Calculated properties

According to transition-state theory on optB88-vdW//r²SCAN+rVV10, the reaction AsH3 → AsH2* + H* on bare Si(100) in the p(2×2) buckled-dimer reconstruction (1.18 nm² cell, gas at 10 Pa) (remark: r2SCAN+rVV10 missed its lab check on sticking probabilities; a by-product's leaving isn't counted; a lower path may exist) has a base-10 logarithm of the per-site net rate in s⁻¹ at 150 °C, assuming no competing reactions of 4.5, a base-10 logarithm of the per-site net rate in s⁻¹ at 250 °C, assuming no competing reactions of 4.4, a base-10 logarithm of the per-site net rate in s⁻¹ at 350 °C, assuming no competing reactions of 4.2 and a base-10 logarithm of the per-site net rate in s⁻¹ at 450 °C, assuming no competing reactions of 2.4.
According to r2SCAN, an O atom (bonded to 1 In, 1 Ga and 2 Zn at 1.96 to 2.19 Å) in a-InGaZnO4 at a low density of 5.24 g/cm³ (defect-free, quenched sample 6) (remark: such values missed their lab check; a learned potential made the glass) has a ¹⁷O C_Q of -1.58 MHz and an asymmetry parameter of the nuclear quadrupole interaction of 0.56.
According to r²SCAN+rVV10, one Ar atom in Si44N62H26 supercell representing amorphous SiN:H with 20 at% H (at one cell's bottleneck, in a ring of 8 Si and 8 N atoms, centred 1.36 Å from the nearest atom of the undisturbed glass, closest contact Ar to H 2.22 Å, at the transition state) (remark: the glass is a bond-switching model) has a net atomic charge on Ar (Bader) of -0.05 e, a largest atomic displacement u_max (glass atoms only) of 1.02 Å and a host strain energy of 0.87 eV.
According to PBEsol, C (carbon) [Fd-3m, #227] (in biaxial tension in (111), equal strains in the plane, free along its normal) has an in-plane Cauchy stress (σ_1 + σ_2)/2 under 24% biaxial strain of 97.4 GPa and an in-plane Cauchy stress (σ_1 + σ_2)/2 under 26% biaxial strain of 95.4 GPa.
According to rev-vdW-DF2//r²SCAN+rVV10, (benzene)(1,3-cyclohexadiene)ruthenium adsorbed on bare α-MoO3(010) (coverage 0.77 per nm², intact) (remark: not checked against measurements; the gap nearly closes, so it's sensitive to the cell and method) has an adsorption energy (negative if bound) of -1.13 eV.
At the RPBE level, interstitial O at the metastable form of the coincidence interface of IrAl(110) with O-terminated α-quartz SiO2(0001) (one solute atom per 1.27 nm², matched at 10:6 surface cells, rotated by 0°, SiO2 strained by 1.4% and -0.6%) (remark: the same calculation in r2SCAN missed its lab check; an idealized interface, with no sites tried inside the SiO2; the partner has distorted; the clean interface may be only metastable; the conductor would break within itself first; the fracture surfaces are metastable; the bare oxygen-rich face may have a lower form) shows a ΔW_sep per solute atom (Rice-Wang), solute on the IrAl fracture surface, negative for embrittlement of -2.05 eV.
According to ωB97M-V//ωB97X-D3(BJ), the gas-phase dissociation RhCp(CO)(NMe3)⁺ → Rh(CO)(NMe3) + Cp⁺ (remark: not checked against measurements) has a reaction energy for dissociation at 0 K of 5.27 eV.
At the RPBE//rev-vdW-DF2 level, SiH3Cl* → SiH2Cl* + H* on the Si-terminated tetragonal MoSi2(112) surface (remark: not checked against measurements) shows a reaction energy for separately adsorbed reactants and products of -1.09 eV.